Simulation summary

- clean β-Si3N4(0001) slab, Si atom (in ClH2Si; bonded to 2 H and Cl, and to N of the surface) of reacted SiH2Cl2 (split into ClH2Si (on N and Si) and Cl (on Si)), 0.67 nm⁻² coverage: r2SCAN+rVV10 (remark: the surface is metastable, as it has a lower form; other products may be lower) shortest Si-H bond distance 1.46 Å, largest bond length d(Si–H) 1.47 Å, bond distance R(Si–Cl) 2.17 Å, Si–N bond length to the surface 1.71 Å, height z (z = 0 at the top heavy atom of the adsorbate-free surface) 1.2 Å
- bare Mo(110) slab, Si atom (bonded to 3 H, and to 3 Mo of the surface) of intact adsorbed Si2H6, 0.89 nm⁻² coverage: r2SCAN+rVV10 (remark: partly dissociated, with a bond stretched by over 18%; at best metastable, as a reacted form is lower) shortest Si-H bond distance 1.49 Å, largest bond length d(Si–H) 1.71 Å, d_min(Si_ads–Mo_surf) 2.51 Å, longest Si–Mo bond length to the surface 2.58 Å, height z (z = 0 at the top heavy atom of the adsorbate-free surface) 1.9 Å
- monoclinic ZrO2(-111) hydroxylated to 4.5 bridged OH groups/nm², Si atom (in SiH2; bonded to 2 H, and to 2 O of the surface) of reacted SiH2Cl2 (split into SiH2 (on O) and 2 × Cl (on Zr)), 0.75 nm⁻² coverage: r2SCAN+rVV10 (remark: other products may be lower) shortest Si-H bond distance 1.45 Å, largest bond length d(Si–H) 1.48 Å, d_min(Si_ads–O_surf) 1.66 Å, longest Si–O bond length to the surface 1.73 Å, height z (z = 0 at the top heavy atom of the adsorbate-free surface) 0.9 Å